Relaxed structures from a DFT study of C2H6 adsorbed on fluorinated anatase TiO2(101), with 5.2 terminal F and 5.2 bridging F per nm²

They can include metastable forms and reference structures, such as a clean host or a free molecule. Learned potentials proposed many of the starting structures, and made any amorphous part.

A slab (C2F24H6O84Ti48), relaxed in r2SCAN+rVV10 with the first 42 atoms held:
164
Lattice="11.3252 0 0 0 10.2475 0 0 0 36" pbc="T T F"
F 3.767 3.546 5.002
F 7.538 3.544 5.002
F 11.314 3.545 5
F 1.879 8.669 5.002
F 5.65 8.667 5.001
F 9.429 8.669 5.001
F 3.764 1.224 6.089
F 7.542 1.224 6.09
F 11.317 1.224 6.089
F 1.877 6.347 6.089
F 5.652 6.347 6.089
F 9.429 6.348 6.089
Ti 3.766 3.128 6.697
Ti 7.542 3.128 6.697
Ti 11.317 3.127 6.695
Ti 1.878 8.25 6.697
Ti 5.652 8.25 6.696
Ti 9.428 8.251 6.696
O 1.878 3.411 6.979
O 5.653 3.412 6.982
O 9.428 3.411 6.98
O 3.765 8.535 6.982
O 7.541 8.535 6.98
O 11.316 8.536 6.98
O 3.765 4.921 7.495
O 7.541 4.921 7.494
O 11.316 4.92 7.494
O 1.878 10.044 7.495
O 5.653 10.044 7.493
O 9.428 10.045 7.494
Ti 3.766 0.142 7.724
Ti 7.541 0.141 7.724
Ti 11.317 0.142 7.724
Ti 1.879 5.265 7.725
Ti 5.654 5.265 7.725
Ti 9.43 5.266 7.725
O 3.767 1.957 8.402
O 7.542 1.957 8.403
O 11.316 1.958 8.403
O 1.879 7.081 8.402
O 5.655 7.081 8.403
O 9.43 7.081 8.403
O 1.878 4.925 9.568
O 5.654 4.925 9.568
O 9.429 4.925 9.568
O 3.767 10.049 9.567
O 7.541 10.048 9.568
O 11.316 10.049 9.567
Ti 3.767 1.676 10.265
Ti 7.542 1.676 10.264
Ti 11.316 1.676 10.264
Ti 1.879 6.8 10.265
Ti 5.654 6.8 10.265
Ti 9.429 6.8 10.265
O 1.879 2.019 10.468
O 5.654 2.019 10.468
O 9.429 2.019 10.469
O 3.767 7.143 10.468
O 7.542 7.143 10.469
O 11.317 7.143 10.469
O 3.767 3.509 11.025
O 7.542 3.509 11.025
O 11.316 3.509 11.025
O 1.879 8.633 11.024
O 5.654 8.632 11.025
O 9.429 8.632 11.025
Ti 1.879 3.854 11.222
Ti 5.654 3.855 11.222
Ti 9.429 3.854 11.222
Ti 3.767 8.979 11.221
Ti 7.542 8.979 11.222
Ti 11.317 8.979 11.221
O 3.767 0.589 11.906
O 7.542 0.589 11.907
O 11.317 0.589 11.907
O 1.88 5.712 11.907
O 5.654 5.712 11.907
O 9.429 5.712 11.907
O 1.879 3.555 13.095
O 5.654 3.555 13.095
O 9.429 3.554 13.095
O 3.767 8.678 13.094
O 7.541 8.679 13.095
O 11.318 8.68 13.094
Ti 3.767 0.286 13.774
Ti 7.542 0.286 13.774
Ti 11.317 0.286 13.774
Ti 1.879 5.41 13.775
Ti 5.655 5.41 13.775
Ti 9.429 5.409 13.775
O 1.879 0.634 13.977
O 5.655 0.634 13.977
O 9.429 0.635 13.976
O 3.767 5.758 13.977
O 7.542 5.757 13.977
O 11.317 5.757 13.977
O 3.767 2.121 14.537
O 7.542 2.121 14.539
O 11.317 2.122 14.539
O 1.879 7.245 14.538
O 5.655 7.245 14.539
O 9.429 7.245 14.533
Ti 1.879 2.458 14.749
Ti 5.654 2.459 14.749
Ti 9.429 2.459 14.75
Ti 3.767 7.583 14.748
Ti 7.543 7.582 14.75
Ti 11.316 7.582 14.748
O 1.881 4.346 15.43
O 5.654 4.346 15.43
O 9.429 4.347 15.431
O 3.767 9.47 15.428
O 7.546 9.47 15.431
O 11.313 9.47 15.43
O 1.88 2.189 16.609
O 5.654 2.19 16.61
O 9.43 2.19 16.611
O 3.768 7.315 16.609
O 7.548 7.312 16.609
O 11.31 7.312 16.606
Ti 1.88 4.033 17.261
Ti 5.654 4.033 17.262
Ti 9.429 4.034 17.263
Ti 3.767 9.158 17.26
Ti 7.542 9.155 17.261
Ti 11.318 9.156 17.26
O 3.767 4.364 17.514
O 7.542 4.366 17.513
O 11.317 4.366 17.51
O 1.88 9.494 17.505
O 5.654 9.492 17.507
O 9.43 9.479 17.529
O 3.767 0.755 18.035
O 7.543 0.754 18.028
O 11.315 0.753 18.032
O 1.881 5.878 18.025
O 5.654 5.878 18.03
O 9.43 5.879 18.04
Ti 1.879 1.034 18.327
Ti 5.655 1.034 18.326
Ti 9.429 1.034 18.329
Ti 3.767 6.159 18.326
Ti 7.541 6.157 18.332
Ti 11.319 6.156 18.328
F 1.877 2.938 18.908
F 5.657 2.937 18.909
F 9.431 2.94 18.908
F 0.03 8.058 18.901
F 3.765 8.064 18.907
F 7.511 8.059 18.906
F 1.875 0.609 20.02
F 5.661 0.608 20.019
F 9.424 0.627 20.026
F 0.003 5.724 20.019
F 3.763 5.739 20.02
F 7.536 5.728 20.023
H 9.466 8.017 20.597
H 0.451 7.899 21.648
H 11.166 9.553 21.643
C 9.608 8.04 21.679
C 10.995 8.552 22.042
H 9.443 7.027 22.052
H 8.825 8.68 22.09
H 11.126 8.602 23.124

A slab (C2F24H6O84Ti48), relaxed in r2SCAN+rVV10 with the first 42 atoms held:
164
Lattice="11.3252 0 0 0 10.2475 0 0 0 36" pbc="T T F"
F 3.767 3.546 5.002
F 7.538 3.544 5.002
F 11.314 3.545 5
F 1.879 8.669 5.002
F 5.65 8.667 5.001
F 9.429 8.669 5.001
F 3.764 1.224 6.089
F 7.542 1.224 6.09
F 11.317 1.224 6.089
F 1.877 6.347 6.089
F 5.652 6.347 6.089
F 9.429 6.348 6.089
Ti 3.766 3.128 6.697
Ti 7.542 3.128 6.697
Ti 11.317 3.127 6.695
Ti 1.878 8.25 6.697
Ti 5.652 8.25 6.696
Ti 9.428 8.251 6.696
O 1.878 3.411 6.979
O 5.653 3.412 6.982
O 9.428 3.411 6.98
O 3.765 8.535 6.982
O 7.541 8.535 6.98
O 11.316 8.536 6.98
O 3.765 4.921 7.495
O 7.541 4.921 7.494
O 11.316 4.92 7.494
O 1.878 10.044 7.495
O 5.653 10.044 7.493
O 9.428 10.045 7.494
Ti 3.766 0.142 7.724
Ti 7.541 0.141 7.724
Ti 11.317 0.142 7.724
Ti 1.879 5.265 7.725
Ti 5.654 5.265 7.725
Ti 9.43 5.266 7.725
O 3.767 1.957 8.402
O 7.542 1.957 8.403
O 11.316 1.958 8.403
O 1.879 7.081 8.402
O 5.655 7.081 8.403
O 9.43 7.081 8.403
O 1.878 4.925 9.568
O 5.653 4.925 9.568
O 9.429 4.925 9.568
O 3.766 10.049 9.567
O 7.54 10.048 9.567
O 11.316 10.049 9.567
Ti 3.766 1.676 10.265
Ti 7.541 1.676 10.264
Ti 11.316 1.676 10.264
Ti 1.878 6.8 10.265
Ti 5.654 6.8 10.265
Ti 9.429 6.8 10.265
O 1.879 2.019 10.468
O 5.654 2.019 10.468
O 9.429 2.019 10.469
O 3.766 7.143 10.468
O 7.541 7.143 10.468
O 11.316 7.143 10.468
O 3.766 3.509 11.024
O 7.541 3.509 11.024
O 11.316 3.508 11.025
O 1.879 8.632 11.025
O 5.654 8.632 11.025
O 9.429 8.632 11.025
Ti 1.879 3.854 11.222
Ti 5.654 3.854 11.221
Ti 9.429 3.854 11.222
Ti 3.766 8.979 11.221
Ti 7.541 8.978 11.221
Ti 11.316 8.979 11.221
O 3.766 0.589 11.907
O 7.541 0.588 11.907
O 11.317 0.588 11.907
O 1.878 5.713 11.907
O 5.654 5.712 11.907
O 9.429 5.713 11.907
O 1.879 3.555 13.095
O 5.653 3.554 13.094
O 9.428 3.556 13.094
O 3.766 8.678 13.095
O 7.541 8.678 13.095
O 11.316 8.678 13.095
Ti 3.766 0.286 13.775
Ti 7.541 0.286 13.774
Ti 11.316 0.285 13.774
Ti 1.878 5.41 13.775
Ti 5.653 5.41 13.774
Ti 9.429 5.41 13.774
O 1.879 0.633 13.977
O 5.653 0.634 13.977
O 9.428 0.633 13.977
O 3.765 5.757 13.977
O 7.541 5.757 13.977
O 11.316 5.759 13.976
O 3.765 2.121 14.539
O 7.541 2.121 14.538
O 11.316 2.121 14.533
O 1.878 7.245 14.539
O 5.653 7.245 14.537
O 9.429 7.245 14.539
Ti 1.878 2.458 14.75
Ti 5.653 2.459 14.748
Ti 9.429 2.458 14.748
Ti 3.766 7.582 14.749
Ti 7.541 7.582 14.748
Ti 11.316 7.583 14.75
O 1.875 4.346 15.431
O 5.653 4.346 15.428
O 9.432 4.346 15.43
O 3.766 9.47 15.43
O 7.539 9.469 15.43
O 11.317 9.47 15.431
O 1.872 2.188 16.609
O 5.653 2.191 16.609
O 9.435 2.188 16.606
O 3.766 7.314 16.609
O 7.541 7.313 16.609
O 11.316 7.314 16.611
Ti 1.878 4.031 17.262
Ti 5.653 4.034 17.26
Ti 9.428 4.032 17.26
Ti 3.766 9.156 17.262
Ti 7.54 9.156 17.261
Ti 11.316 9.157 17.263
O 3.767 4.368 17.507
O 7.54 4.369 17.505
O 11.316 4.355 17.529
O 1.878 9.489 17.513
O 5.653 9.487 17.514
O 9.428 9.489 17.51
O 3.767 0.754 18.03
O 7.54 0.754 18.026
O 11.316 0.755 18.04
O 1.877 5.877 18.028
O 5.653 5.878 18.035
O 9.43 5.876 18.031
Ti 1.88 1.032 18.332
Ti 5.654 1.035 18.326
Ti 9.427 1.031 18.328
Ti 3.765 6.157 18.326
Ti 7.541 6.157 18.326
Ti 11.316 6.157 18.329
F 1.91 2.935 18.907
F 5.655 2.939 18.907
F 9.39 2.933 18.901
F 3.764 8.061 18.908
F 7.543 8.061 18.908
F 11.314 8.063 18.908
F 1.885 0.604 20.023
F 5.657 0.614 20.02
F 9.418 0.599 20.02
F 3.76 5.732 20.019
F 7.545 5.732 20.02
F 11.32 5.749 20.026
H 11.284 2.888 20.599
H 8.975 2.764 21.653
C 11.143 2.905 21.681
H 9.585 4.418 21.652
H 11.308 1.89 22.048
C 9.757 3.416 22.048
H 0.601 3.542 22.094
H 9.627 3.462 23.13

A slab (C2F24H6O84Ti48), relaxed in r2SCAN+rVV10 with the first 42 atoms held:
164
Lattice="11.3252 0 0 0 10.2475 0 0 0 36" pbc="T T F"
F 3.767 3.546 5.002
F 7.538 3.544 5.002
F 11.314 3.545 5
F 1.879 8.669 5.002
F 5.65 8.667 5.001
F 9.429 8.669 5.001
F 3.764 1.224 6.089
F 7.542 1.224 6.09
F 11.317 1.224 6.089
F 1.877 6.347 6.089
F 5.652 6.347 6.089
F 9.429 6.348 6.089
Ti 3.766 3.128 6.697
Ti 7.542 3.128 6.697
Ti 11.317 3.127 6.695
Ti 1.878 8.25 6.697
Ti 5.652 8.25 6.696
Ti 9.428 8.251 6.696
O 1.878 3.411 6.979
O 5.653 3.412 6.982
O 9.428 3.411 6.98
O 3.765 8.535 6.982
O 7.541 8.535 6.98
O 11.316 8.536 6.98
O 3.765 4.921 7.495
O 7.541 4.921 7.494
O 11.316 4.92 7.494
O 1.878 10.044 7.495
O 5.653 10.044 7.493
O 9.428 10.045 7.494
Ti 3.766 0.142 7.724
Ti 7.541 0.141 7.724
Ti 11.317 0.142 7.724
Ti 1.879 5.265 7.725
Ti 5.654 5.265 7.725
Ti 9.43 5.266 7.725
O 3.767 1.957 8.402
O 7.542 1.957 8.403
O 11.316 1.958 8.403
O 1.879 7.081 8.402
O 5.655 7.081 8.403
O 9.43 7.081 8.403
O 1.878 4.925 9.568
O 5.654 4.925 9.568
O 9.429 4.925 9.567
O 3.767 10.049 9.567
O 7.541 10.048 9.567
O 11.316 10.049 9.567
Ti 3.767 1.676 10.265
Ti 7.542 1.676 10.264
Ti 11.317 1.676 10.264
Ti 1.879 6.8 10.265
Ti 5.654 6.8 10.265
Ti 9.429 6.8 10.265
O 1.879 2.019 10.468
O 5.654 2.019 10.468
O 9.429 2.019 10.469
O 3.767 7.143 10.467
O 7.542 7.143 10.468
O 11.317 7.143 10.468
O 3.767 3.509 11.025
O 7.542 3.509 11.024
O 11.317 3.509 11.025
O 1.879 8.633 11.025
O 5.654 8.632 11.025
O 9.429 8.633 11.025
Ti 1.879 3.854 11.222
Ti 5.654 3.854 11.222
Ti 9.429 3.854 11.221
Ti 3.767 8.979 11.221
Ti 7.542 8.979 11.221
Ti 11.317 8.979 11.221
O 3.767 0.588 11.907
O 7.542 0.588 11.907
O 11.317 0.589 11.907
O 1.88 5.713 11.907
O 5.654 5.713 11.907
O 9.43 5.712 11.907
O 1.878 3.556 13.095
O 5.655 3.556 13.094
O 9.43 3.555 13.094
O 3.767 8.678 13.095
O 7.542 8.678 13.095
O 11.317 8.679 13.095
Ti 3.767 0.285 13.774
Ti 7.542 0.286 13.774
Ti 11.317 0.286 13.775
Ti 1.88 5.41 13.774
Ti 5.654 5.41 13.774
Ti 9.43 5.41 13.775
O 1.879 0.633 13.977
O 5.655 0.633 13.977
O 9.43 0.634 13.977
O 3.767 5.759 13.976
O 7.542 5.758 13.977
O 11.318 5.758 13.977
O 3.767 2.122 14.533
O 7.542 2.121 14.538
O 11.318 2.121 14.539
O 1.88 7.245 14.539
O 5.654 7.245 14.539
O 9.43 7.245 14.538
Ti 1.88 2.458 14.75
Ti 5.654 2.458 14.748
Ti 9.43 2.459 14.748
Ti 3.767 7.583 14.749
Ti 7.542 7.582 14.748
Ti 11.317 7.583 14.749
O 1.883 4.346 15.431
O 5.651 4.347 15.43
O 9.43 4.347 15.428
O 3.766 9.47 15.431
O 7.544 9.47 15.429
O 11.317 9.47 15.43
O 1.885 2.189 16.609
O 5.648 2.188 16.606
O 9.431 2.191 16.609
O 3.767 7.314 16.611
O 7.543 7.313 16.609
O 11.317 7.314 16.61
Ti 1.88 4.032 17.262
Ti 5.656 4.032 17.26
Ti 9.43 4.034 17.26
Ti 3.767 9.157 17.263
Ti 7.543 9.157 17.261
Ti 11.317 9.157 17.262
O 3.768 4.355 17.529
O 7.543 4.37 17.505
O 11.317 4.368 17.507
O 1.88 9.49 17.513
O 5.655 9.49 17.51
O 9.43 9.488 17.514
O 3.768 0.756 18.04
O 7.544 0.754 18.026
O 11.317 0.754 18.03
O 1.881 5.877 18.028
O 5.653 5.877 18.031
O 9.43 5.879 18.035
Ti 1.879 1.033 18.332
Ti 5.656 1.032 18.328
Ti 9.43 1.035 18.326
Ti 3.767 6.157 18.328
Ti 7.542 6.158 18.326
Ti 11.318 6.158 18.326
F 1.849 2.936 18.907
F 5.693 2.934 18.901
F 9.428 2.94 18.907
F 3.769 8.064 18.908
F 7.54 8.062 18.908
F 11.32 8.061 18.908
F 1.874 0.605 20.024
F 5.665 0.599 20.019
F 9.426 0.615 20.02
F 7.538 5.733 20.02
F 11.324 5.732 20.019
F 3.763 5.751 20.026
H 3.803 2.902 20.602
H 6.119 2.77 21.64
H 5.517 4.426 21.641
C 3.953 2.919 21.683
C 5.343 3.425 22.039
H 3.786 1.906 22.052
H 3.175 3.56 22.101
H 5.48 3.472 23.121

A slab (C2F24H6O84Ti48), relaxed in r2SCAN+rVV10 with the first 42 atoms held:
164
Lattice="11.3252 0 0 0 10.2475 0 0 0 36" pbc="T T F"
F 3.767 3.546 5.002
F 7.538 3.544 5.002
F 11.314 3.545 5
F 1.879 8.669 5.002
F 5.65 8.667 5.001
F 9.429 8.669 5.001
F 3.764 1.224 6.089
F 7.542 1.224 6.09
F 11.317 1.224 6.089
F 1.877 6.347 6.089
F 5.652 6.347 6.089
F 9.429 6.348 6.089
Ti 3.766 3.128 6.697
Ti 7.542 3.128 6.697
Ti 11.317 3.127 6.695
Ti 1.878 8.25 6.697
Ti 5.652 8.25 6.696
Ti 9.428 8.251 6.696
O 1.878 3.411 6.979
O 5.653 3.412 6.982
O 9.428 3.411 6.98
O 3.765 8.535 6.982
O 7.541 8.535 6.98
O 11.316 8.536 6.98
O 3.765 4.921 7.495
O 7.541 4.921 7.494
O 11.316 4.92 7.494
O 1.878 10.044 7.495
O 5.653 10.044 7.493
O 9.428 10.045 7.494
Ti 3.766 0.142 7.724
Ti 7.541 0.141 7.724
Ti 11.317 0.142 7.724
Ti 1.879 5.265 7.725
Ti 5.654 5.265 7.725
Ti 9.43 5.266 7.725
O 3.767 1.957 8.402
O 7.542 1.957 8.403
O 11.316 1.958 8.403
O 1.879 7.081 8.402
O 5.655 7.081 8.403
O 9.43 7.081 8.403
O 1.878 4.925 9.567
O 5.653 4.925 9.568
O 9.429 4.925 9.567
O 3.766 10.049 9.567
O 7.54 10.048 9.567
O 11.316 10.049 9.567
Ti 3.766 1.676 10.265
Ti 7.541 1.676 10.264
Ti 11.316 1.676 10.264
Ti 1.878 6.8 10.265
Ti 5.654 6.8 10.265
Ti 9.429 6.8 10.265
O 1.878 2.019 10.468
O 5.653 2.019 10.468
O 9.428 2.019 10.469
O 3.766 7.143 10.467
O 7.541 7.143 10.468
O 11.316 7.143 10.468
O 3.766 3.509 11.025
O 7.541 3.509 11.024
O 11.316 3.509 11.024
O 1.878 8.633 11.025
O 5.653 8.632 11.025
O 9.428 8.633 11.025
Ti 1.878 3.855 11.221
Ti 5.654 3.855 11.221
Ti 9.429 3.854 11.222
Ti 3.766 8.979 11.221
Ti 7.541 8.979 11.222
Ti 11.316 8.979 11.221
O 3.766 0.589 11.906
O 7.54 0.589 11.907
O 11.316 0.589 11.907
O 1.879 5.713 11.906
O 5.653 5.713 11.907
O 9.428 5.712 11.906
O 1.877 3.556 13.094
O 5.654 3.556 13.095
O 9.428 3.555 13.094
O 3.766 8.679 13.095
O 7.541 8.679 13.095
O 11.316 8.679 13.094
Ti 3.765 0.285 13.774
Ti 7.54 0.286 13.775
Ti 11.315 0.286 13.774
Ti 1.878 5.41 13.774
Ti 5.653 5.41 13.774
Ti 9.428 5.41 13.775
O 1.878 0.633 13.977
O 5.653 0.633 13.977
O 9.428 0.634 13.976
O 3.766 5.759 13.976
O 7.54 5.758 13.976
O 11.316 5.758 13.976
O 3.765 2.122 14.533
O 7.54 2.122 14.538
O 11.316 2.121 14.538
O 1.878 7.246 14.538
O 5.653 7.246 14.538
O 9.428 7.245 14.537
Ti 1.878 2.458 14.747
Ti 5.652 2.459 14.747
Ti 9.428 2.459 14.748
Ti 3.766 7.583 14.75
Ti 7.54 7.583 14.749
Ti 11.316 7.583 14.748
O 1.88 4.347 15.43
O 5.651 4.347 15.43
O 9.428 4.347 15.428
O 3.765 9.471 15.431
O 7.541 9.47 15.43
O 11.315 9.47 15.429
O 1.883 2.189 16.607
O 5.647 2.19 16.608
O 9.427 2.191 16.608
O 3.765 7.314 16.611
O 7.54 7.313 16.609
O 11.316 7.314 16.608
Ti 1.877 4.032 17.26
Ti 5.652 4.032 17.26
Ti 9.428 4.035 17.26
Ti 3.765 9.156 17.262
Ti 7.541 9.157 17.261
Ti 11.316 9.157 17.261
O 3.765 4.358 17.525
O 7.541 4.368 17.507
O 11.315 4.369 17.506
O 1.878 9.489 17.512
O 5.652 9.49 17.512
O 9.428 9.487 17.513
O 3.764 0.755 18.041
O 7.541 0.754 18.027
O 11.314 0.755 18.025
O 1.879 5.878 18.03
O 5.651 5.878 18.031
O 9.428 5.879 18.032
Ti 1.877 1.034 18.329
Ti 5.655 1.033 18.327
Ti 9.429 1.035 18.324
Ti 3.764 6.156 18.331
Ti 7.538 6.157 18.326
Ti 11.316 6.158 18.326
F 1.848 2.936 18.904
F 5.68 2.937 18.906
F 9.429 2.94 18.905
F 3.765 8.062 18.909
F 7.538 8.061 18.908
F 11.317 8.061 18.907
F 1.862 0.603 20.02
F 5.661 0.609 20.02
F 9.428 0.615 20.018
F 3.764 5.744 20.026
F 7.538 5.732 20.019
F 11.319 5.73 20.018
H 3.927 2.842 20.748
H 2.434 3.009 21.667
C 3.517 2.907 21.759
H 3.515 0.77 22.144
H 3.899 3.83 22.198
C 3.897 1.69 22.589
H 4.98 1.59 22.672
H 3.491 1.761 23.599
